Calculated properties

* non-polar orthorhombic (Pbcn) HfO2 with Eu on 6.25% of the cation sites and compensating vacancies on 1.56% of the O sites, stress-free, one quasi-random Hf30Eu2O63 cell: r2SCAN+rVV10 (remark: not checked against measurements) smallest pseudocubic lattice constant 4.972 Å, intermediate edge length of the pseudocubic cell 5.198 Å, max(a$_{pc}$, b$_{pc}$, c$_{pc}$) 5.631 Å
* amorphous indium gallium oxide with an atomic In:Ga ratio of 1:5, O atom (bonded to 1 In and 2 Ga; 3.05 Å from the defect) at an O vacancy holding one H (charge +1; as H on metal; the missing O was bonded to 3 Ga; nearest metals Ga at 1.7 Å, Ga at 2.1 Å, Ga at 2.2 Å, Ga at 3.4 Å and Ga at 3.6 Å): r2SCAN (remark: such values missed their lab check; a learned potential made the glass; the structure isn't a minimum in HSE06) C_Q(¹⁷O) 6.18 MHz, electric-field-gradient (EFG) asymmetry η 0.33
* Mo monomer on Ta(110) with a quarter of the first-layer atoms replaced by Ge: r2SCAN+rVV10 (remark: not checked against measurements; the adatom is metastable, as it's lower once it enters or rearranges the surface; it may sink or react before it hops; the clean slab's structure differs between functionals; the added element's arrangement is assumed) exchange-mechanism migration barrier of the adatom at the surface 0.699 eV
* HF attack on the germanium model cluster Ge(OH)$_2$F-GeH$_3$ with Ge–Ge bond rupture in aqueous solution, with 3 extra explicit water molecules and 1 M etchant, via an associative route: PBE0-D3(BJ)/SMD//B3LYP-D4 (remark: this method missed its lab check; ωB97M-V's barriers for Ge and SiGe are far above those from measured etch rates) activation free energy at 25 °C (largest rise from the reactants or any earlier minimum) 170.7 kJ mol⁻¹, lg(k/s⁻¹) per bond from Eyring theory at 25 °C and c(etchant) = 1 mol/L -17.1
* α-cristobalite SiO2(101) with 4.9 single silanols per nm², band of the O-H stretch of weakly hydrogen-bonded OH bonded to Si (the highest in wavenumber of 3 such; one mode per cell) at the reacting site after the step Hf-O-H* + HfCl4 → Hf-O-HfCl3* + HCl (earlier: HfCl4 binds at O-H and loses Cl as HCl, then H2O replaces the grafted group's Cl with OH, releasing HCl (three times)), 1.6 nm² cell: r2SCAN+rVV10 (remark: not checked against measurements; the product may have lower forms) infrared intensity I$_⊥$ (per cell, field perpendicular to the surface plane) 12 km/mol
* uncoated AlN(10-10) substrate, ordered monolayer of the thiol C6H5F9S (R-SH → RS* + H*, R = 1H,1H,2H,2H-perfluorohexyl, H* on a surface anion): optB88-vdW on rev-vdW-DF2 geometries (remark: not checked against measurements; a small difference, which magnifies errors) ΔE per added molecule (2.16 → 2.59 molecules/nm², ΔE < 0 favorable) -3.4 eV, ΔE per added molecule (2.59 → 3.24 molecules/nm², ΔE < 0 favorable) -3.9 eV
* amorphous 2:1:2 indium-gallium-zinc oxide, O atom (bonded to 1 Ga and 2 Zn; to 2 Ga and 2 Zn without the defect; 3.56 Å from the defect) at an O vacancy (charge +2; the missing O was bonded to 1 In, 1 Ga and 1 Zn; nearest metals Zn at 2.7 Å, Zn at 2.7 Å, Ga at 2.8 Å, In at 3.1 Å and Ga at 3.6 Å): LAK on r2SCAN geometries (remark: such values missed their lab check; a learned potential made the glass; includes a lasting rearrangement of the glass) C_Q(¹⁷O) 3.76 MHz
* rock-salt magnesium monoxide, $\mathrm{Ge_{Mg}}$ center, charge +1, spin 1/2, about Oh symmetry, nucleus: Ge with 6 O at 2.07 to 2.11 Å, part of the defect and with the most spin: HSE06 (remark: this charge is never the stable one; the isotropic part lacks core polarization) germanium-73 hyperfine tensor eigenvalue closest to zero -1511 MHz, intermediate-magnitude principal value of the ⁷³Ge hyperfine tensor -1511 MHz, germanium-73 hyperfine interaction along the principal axis of strongest coupling -1511 MHz
* WO$_3$ in non-crystalline form, reaction W-O + H2O → W-OH + H-O of one molecule with one W-O bond, typical W–O site, d = 1.69 Å, attacked W coordinated by 5 O, leaving O coordinated by 1 W: PBE0-D3(BJ) on r2SCAN+rVV10 geometries (remark: a learned potential made the glass; its cells are open ones, with large voids; the attacked bond doesn't fully break) calculated E$_{LUMO}$ − E$_{HOMO}$ at Γ for the TS cell 4.21 eV, calculated Γ-point band gap of the product supercell 4.54 eV
* tungsten(IV) sulfide (P6$_3$/mmc, No. 194), 2H, tensile loading ∥ [2-1-10], uniaxial stress state: r2SCAN+rVV10 (remark: the structure may change to another form before the highest stress) elastic strain energy per atom under a tensile strain of 17.2% 246.5 meV/atom, elastic strain energy per atom under a tensile strain of 17.5% 253.1 meV/atom, elastic strain energy per atom under a tensile strain of 17.8% 259.6 meV/atom, elastic strain energy per atom under a tensile strain of 18.1% 266.1 meV/atom, elastic strain energy per atom under a tensile strain of 18.8% 279.6 meV/atom, elastic strain energy per atom under a tensile strain of 19.4% 292.9 meV/atom
* formation of CoH(CH$_2$CHCH$_2$)(NH$_2$)(CO)$_2$ from Co(CH$_2$CHCH$_2$)(CO)$_2$ and NH$_3$ by gas-phase oxidative addition: CCSD(T)//ωB97X-D3(BJ) (remark: the same calculation in ωB97M-V missed its lab check on transition metals' reaction enthalpies; a large T1 diagnostic; a species has a lower, rearranged form; the path may end in a higher isomer of the product) heat of reaction ΔH at 298 K 84.6 kJ mol⁻¹
* metal-insulator-metal stack (amorphous Al$_2$O$_3$, W(110) electrodes, O excess of 6.2 atoms/nm²), O vacancy (1.4 Å outside the electrode's outer plane; nearest its centre are W at 1.9 Å, Al at 2.0 Å and W at 2.1 Å) in a stack: PBEsol on r2SCAN geometries (remark: atoms' shifts narrowly missed their lab check; one small model of the interface; the stack has a lower, rebuilt form) initial-state contribution to the defect-induced O 1s binding-energy shift ΔE$_B$ of an individual atom 3.3 Å from the defect center (algebraically higher of 2 distinct shifts at that distance) 0.05 eV, initial-state O 1s XPS shift produced by the defect at a single atomic site 3.4 Å from its center -0.03 eV, initial-state Al 2p XPS shift produced by the defect at a single atomic site 3.6 Å from its center 0.00 eV, initial-state W 4f XPS shift produced by the defect at a single atomic site 3.6 Å from its center -0.06 eV